* SiH2Br2* dissociation to SiHBr2* + H* over the hexagonal MoSi2(10-11) surface with Si termination: harmonic transition-state theory on r2SCAN+rVV10//rev-vdW-DF2 (remark: the same calculation in rev-vdW-DF2 missed its lab check on barriers; the surface itself rearranges; the saddle is mainly another motion than the bond's breaking; further bonds break past the saddle) log10 kb (s⁻¹ per site, unit coverages) at 300 °C 1.2
* the reaction SiCl3I* → SiCl3* + I* on Sc/Si-terminated ScSi(010) (axes c < a < b): harmonic transition-state theory on optB88-vdW//rev-vdW-DF2 (remark: the same calculation in rev-vdW-DF2 missed its lab check on barriers; the program warned about an electronic state; it probably has a faster way to split; no saddle, as the path falls straight to the products; a reactant or product has no intact minimum) log10 kb (s⁻¹ per site, unit coverages) at 300 °C 2.8
* Al(CH3)3F(a) + MoF4(a) → Al(CH3)2F(a) + Mo(CH3)F4(a) on a Mo(110) surface: harmonic transition-state theory on r2SCAN+rVV10//rev-vdW-DF2 (remark: the same calculation in rev-vdW-DF2 missed its lab check on barriers; a pose with a barely broken bond is lower) log10 kb (s⁻¹ per site, unit coverages) at 300 °C 2.2
* reaction Ru(dmpd)2* → Ru(dmpd)* + dmpd* on Ru(0001), dmpd: 2,4-dimethylpentadienyl: harmonic transition-state theory on RPBE//rev-vdW-DF2 (remark: the saddle is mainly another motion than the bond's breaking; further bonds break past the saddle) log10 kb (s⁻¹ per site, unit coverages) at 300 °C -14.7, common logarithm of the reaction probability per molecule striking the surface from the gas at 300 °C -21.4
* loss of one N(CH3)2 ligand from Al(N(CH3)2)2(acac)* to form Al(N(CH3)2)(acac)* and N(CH3)2* on the Al/Ir termination of IrAl(110), acac: acetylacetonate: harmonic transition-state theory on RPBE//rev-vdW-DF2 log10 kb (s⁻¹ per site, unit coverages) at 300 °C -4.3, common logarithm of the reaction probability per molecule striking the surface from the gas at 300 °C -17.8
* reaction TaCp(CO)4* → Ta(cyclo[CCHCHCHCH])(CO)4* + H* on Al-terminated Al3Ta(110): harmonic transition-state theory on RPBE//rev-vdW-DF2 log10 kb (s⁻¹ per site, unit coverages) at 300 °C 4.0, common logarithm of the reaction probability per molecule striking the surface from the gas at 300 °C -22.2
* the reaction SiClI* → SiCl* + I* on Ni/Si-terminated NiSi(111): harmonic transition-state theory on rev-vdW-DF2 (remark: this method missed its lab check on barriers; the saddle has no imaginary mode on a rigid slab; the surface itself rearranges; the barrier may be too low, as DFT didn't follow the whole path) log10 kb (s⁻¹ per site, unit coverages) at 300 °C 5.1
* reaction IrCp(CO)2* → Ir(CO)2* + (Cp)* on Ir(211): harmonic transition-state theory on optB88-vdW//rev-vdW-DF2 (remark: the same calculation in rev-vdW-DF2 missed its lab check on barriers; the barrier may be too low, as DFT didn't follow the whole path; it probably has a faster way to split; an earlier saddle may be higher) log10 kb (s⁻¹ per site, unit coverages) at 300 °C 5.8, common logarithm of the reaction probability per molecule striking the surface from the gas at 300 °C 0.0
* reaction Cu(CF3C(O)CC(CF3)O)(vtms)* → Cu(vtms)* + CF3C(O)CC(CF3)O* on Cu(111), vtms: vinyltrimethylsilane, SiC5H12: harmonic transition-state theory on optB88-vdW//rev-vdW-DF2 (remark: the same calculation in rev-vdW-DF2 missed its lab check on barriers; a lower minimum than the products' lies just after the saddle; no saddle was found on the path) log10 kb (s⁻¹ per site, unit coverages) at 300 °C 13.1
* dissociation of adsorbed SiHBr into SiBr* and H* on Si-terminated t-WSi2(112) (tetragonal): harmonic transition-state theory on optB88-vdW//rev-vdW-DF2 (remark: the same calculation in rev-vdW-DF2 missed its lab check on barriers; the barrier may be too low, as DFT didn't follow the whole path) log10 kb (s⁻¹ per site, unit coverages) at 300 °C 6.3
* the reaction chain-C6* → CCCCC* + C* on Si-terminated CoSi2(111), chain-C6: a chain of bare carbon atoms: harmonic transition-state theory on rev-vdW-DF2 (remark: this method missed its lab check on barriers; the surface itself rearranges; a lower minimum than the products' lies just after the saddle) log10 kb (s⁻¹ per site, unit coverages) at 300 °C 10.0
* surface reaction Si3H8* + F* → SiH3SiH2SiH2* + HF* on the Ru/Si-terminated (110) surface of CsCl-type RuSi: harmonic transition-state theory on r2SCAN+rVV10//rev-vdW-DF2 (remark: the same calculation in rev-vdW-DF2 missed its lab check on barriers; an adsorbate has partly split) log10 kb (s⁻¹ per site, unit coverages) at 300 °C 8.1
* IrCl3* + SiI3* → IrCl2* + SiClI3* on the Si-terminated IrSi(011) surface (b < a < c): harmonic transition-state theory on optB88-vdW//rev-vdW-DF2 (remark: the same calculation in rev-vdW-DF2 missed its lab check on barriers; a lower path, on which other bonds change too, may exist; the barrier may be far too high, as the path may not begin at the reactant's lowest pose; further bonds break past the saddle) log10 kb (s⁻¹ per site, unit coverages) at 300 °C 10.8
* the reaction AlCpI2* → AlCpI* + I* on Al/Co-terminated CoAl(110): harmonic transition-state theory on rev-vdW-DF2 (remark: this method missed its lab check on barriers; close to its periodic image, so may depend on the cell's size; the barrier may be far too high, as the path may not begin at the reactant's lowest pose; no saddle was found on the path) log10 kb (s⁻¹ per site, unit coverages) at 300 °C 9.0, common logarithm of the reaction probability per molecule striking the surface from the gas at 300 °C 0.0
* reaction SiH4* + Cl* → SiH3* + HCl* on Co/Si-terminated CoSi(100) precovered with 8.5 Cl per nm², 1.17 nm² of surface per periodic cell: harmonic transition-state theory on optB88-vdW//rev-vdW-DF2 (remark: the same calculation in rev-vdW-DF2 missed its lab check on clean surfaces' barriers; the surface itself rearranges; the barrier may be too high, as the path starts above the reactants' lowest state; the layer rearranges into a higher form than its reference, and a lower one may exist) log10 kb (s⁻¹ per site, unit coverages) at 300 °C -7.8
* Ni–acac bond cleavage in Ni(acac)2 adsorbed on Ni(111) yielding surface-bound Ni(acac) and acac fragments, acac: acetylacetonate: harmonic transition-state theory on RPBE//rev-vdW-DF2 (remark: close to its periodic image, so may depend on the cell's size; no saddle, and the path may rise further) log10 kb (s⁻¹ per site, unit coverages) at 300 °C 2.5, common logarithm of the reaction probability per molecule striking the surface from the gas at 300 °C -22.4
* BC* → B* + C* on NiSi2(111) (Si-terminated): harmonic transition-state theory on optB88-vdW//rev-vdW-DF2 (remark: the same calculation in rev-vdW-DF2 missed its lab check on barriers; a lower minimum than the products' lies just after the saddle) log10 kb (s⁻¹ per site, unit coverages) at 300 °C 7.1
* reaction CH* → C* + H* on Si-terminated C54-TiSi2(111): harmonic transition-state theory on RPBE//rev-vdW-DF2 (remark: the surface itself rearranges) log10 kb (s⁻¹ per site, unit coverages) at 300 °C 5.1
* reaction Ru(tmm)(CO)3* → Ru(tmm)(CO)2* + CO* on Al-terminated RuAl(100), tmm: trimethylenemethane: harmonic transition-state theory on RPBE//rev-vdW-DF2 (remark: a bond is so stretched that an adsorbate may be little more than its pieces; DFT didn't follow the whole path) log10 kb (s⁻¹ per site, unit coverages) at 300 °C -8.9
* reaction H2* + Cl* → HCl* + H* on Al-terminated θ-CuAl2(001) precovered with 9.6 Cl per nm², 1.46 nm² of surface per periodic cell: harmonic transition-state theory on optB88-vdW//rev-vdW-DF2 (remark: the same calculation in rev-vdW-DF2 missed its lab check on clean surfaces' barriers; the surface itself rearranges; the layer has a lower arrangement that the search missed; the barrier may be too high, as the path starts above the reactants' lowest state; may include a further rebuilding of the surface) log10 kb (s⁻¹ per site, unit coverages) at 300 °C 3.6
* elementary step TiCl4(ads) + Al(ads) → TiCl3(ads) + AlCl(ads) on the Al-terminated (110) surface of Al3Ti: harmonic transition-state theory on r2SCAN+rVV10//rev-vdW-DF2 (remark: the same calculation in rev-vdW-DF2 missed its lab check on barriers; may include the slab's own magnetism) log10 kb (s⁻¹ per site, unit coverages) at 300 °C 5.1
* dissociation step N2* → 2N* on the silicon-terminated (011) surface of PtSi (indexed with b < a < c): harmonic transition-state theory on rev-vdW-DF2 (remark: this method missed its lab check on barriers; the surface itself rearranges; a structure isn't fully relaxed; a lower minimum than the products' lies just after the saddle; a much lower path may exist) log10 kb (s⁻¹ per site, unit coverages) at 300 °C -1.6
* reaction CHC* → CH* + C* on Al/Sc-terminated Al3Sc(111) precovered with 13.8 N per nm², 1.16 nm² of surface per periodic cell: harmonic transition-state theory on optB88-vdW//rev-vdW-DF2 (remark: the same calculation in rev-vdW-DF2 missed its lab check on clean surfaces' barriers; the surface itself rearranges; the layer rearranges into a higher form than its reference, and a lower one may exist; an adsorbed state may be short-lived; an adsorbed atom has sunk below the surface; the layer has a lower arrangement that the search missed; the barrier may be too high, as the path starts above the reactants' lowest state; counts from the reactant's rearranged layer; the top may be too high, as its layer is in a higher form than the reactant's; the layer is metastable) log10 kb (s⁻¹ per site, unit coverages) at 300 °C -9.4
* reaction cyclo[CH2CH2CH2CH2CH2CH2]* → cyclo[CH2CH2CH2CH2CH2CH]* + H* on Si-terminated TiSi(210) (axes b < c < a): harmonic transition-state theory on RPBE//rev-vdW-DF2 log10 kb (s⁻¹ per site, unit coverages) at 300 °C 8.3, common logarithm of the reaction probability per molecule striking the surface from the gas at 300 °C -16.8